## La3Ga3Ge [Imm2]
r²SCAN+SOC results
density of states within about 0.4 eV of the Fermi level: 0.667 states/eV per atom

## tetragonal Ag₂TaHf₅ [P-4m2]
r²SCAN results
density of states within about 0.4 eV of the Fermi level: 0.862 states/eV per atom
energy of mixing from Ta3Ag and Hf3Ag in the Pm-3n structure: -4.288 meV/atom

## orthorhombic MgYbSi [Pnma]
optB86b-vdW results
density of states within about 0.4 eV of the Fermi level: 0.159 states/eV per atom

## Au5Ag4Zn4 [P-1]
HISS results
remark: doubtful
density of states within about 0.4 eV of the Fermi level: 0.263 states/eV per atom

## monoclinic ditungsten trinitride (W₂N₃) [Cm], tin dopant on a tungsten site (SnW) (site 1 of 3), 1-in-12 replacement
BEEF-vdW results
density of states within about 0.4 eV of the Fermi level: 0.200 states/eV per atom

## orthorhombic W₃NbS₆Se₂ [Imm2]
HSE06+D3(BJ) results
remark: doubtful
density of states within about 0.4 eV of the Fermi level: 0.197 states/eV per atom

## orthorhombic PtRh₂Zr₅ [Fmmm]
SOGGA11 results
density of states within about 0.4 eV of the Fermi level: 1.111 states/eV per atom

## tetragonal Sn₂Ag₆Sr [P4/mmm], palladium dopant on a silver site (PdAg) (14-fold site), 1-in-24 replacement
GGA-PBEsol results
density of states within about 0.4 eV of the Fermi level: 0.315 states/eV per atom

## tetragonal Cr₃WNb₄N₄ [P4mm], neutral chromium vacancy (VCr) (site 3 of 3), 48 atoms per supercell
r²SCAN results
density of states within about 0.4 eV of the Fermi level: 0.374 states/eV per atom

## trigonal In₃La₉C₂ [P-3m1], neutral carbon vacancy (VC), 28 atoms per supercell
r²SCAN results
density of states within about 0.4 eV of the Fermi level: 0.879 states/eV per atom

## tetragonal Cu₂La₄O [I4/mmm]
r²SCAN results
density of states within about 0.4 eV of the Fermi level: 0.782 states/eV per atom

## Cr3Si [Pm-3n], Fe substituting for Si, 1 in 8
GAM results
density of states within about 0.4 eV of the Fermi level: 0.756 states/eV per atom
spin polarisation near the Fermi level: -4.16 %
net spin moment of the cell: 3.057 μB
largest spin moment on one atom: 2.441 μB

## orthorhombic Sc₄As₃Se [Cmmm]
HSE results
density of states within about 0.4 eV of the Fermi level: 0.212 states/eV per atom

## monoclinic SnInAg₅ [C2/c], mercury dopant on an indium site (HgIn), 1-in-4 replacement
GGA-PBEsol results
density of states within about 0.4 eV of the Fermi level: 0.256 states/eV per atom

## orthorhombic PtMo₁₂Ge₃ [Pmmm]
mTASK results
density of states within about 0.4 eV of the Fermi level: 0.469 states/eV per atom

## Mg2AuGa2 [C2/m], Al substituting for Mg (9-fold site), 1 in 12
rev-vdW-DF2 results
density of states within about 0.4 eV of the Fermi level: 0.297 states/eV per atom

## monoclinic MnCuSrTe₃ [P2₁/m], neutral tellurium vacancy (VTe) (next to 3 Cu and 1 Mn), 24 atoms per supercell
LDA results
density of states within about 0.4 eV of the Fermi level: 0.454 states/eV per atom
spin polarisation near the Fermi level: 57.23 %
net spin moment of the cell: 16.26 μB
largest spin moment on one atom: 3.941 μB

## rhombohedral Al₃NiPt₂ [R3m], gallium dopant on an aluminum site (GaAl) (site 1 of 3), 1-in-12 replacement
HSE results
density of states within about 0.4 eV of the Fermi level: 0.355 states/eV per atom

## tetragonal ruthenium dioxide (RuO₂) [P4₂/mnm], nitrogen dopant on an oxygen site (NO), dopant: N, 12.5%
r²SCAN+rVV10 results
density of states within about 0.4 eV of the Fermi level: 0.622 states/eV per atom

## orthorhombic ordered TaW₀.₇₅Mo₀.₂₅ [Pmmm], neutral tungsten vacancy (VW) (site 2 of 2), 32 atoms per supercell
HSE results
remark: doubtful: the average over energy may be far from the value at the Fermi level itself, and can even change the other way
density of states within about 0.4 eV of the Fermi level: 0.717 states/eV per atom

## YB4 [P4/mbm]
r²SCAN results
density of states within about 0.4 eV of the Fermi level: 0.105 states/eV per atom

## hexagonal InZr₂N [P6₃/mmc], aluminum dopant on an indium site (AlIn), 1-in-8 replacement
GGA-PBEsol results
density of states within about 0.4 eV of the Fermi level: 0.391 states/eV per atom

## TiCoAl5 [P4/mmm], neutral Co-on-Al antisite (11-fold site), 28-atom cell
r²SCAN-L results
density of states within about 0.4 eV of the Fermi level: 0.471 states/eV per atom

## tetragonal Sn₂BaGe₂ [I4/mmm]
HSE03 results
density of states within about 0.4 eV of the Fermi level: 0.340 states/eV per atom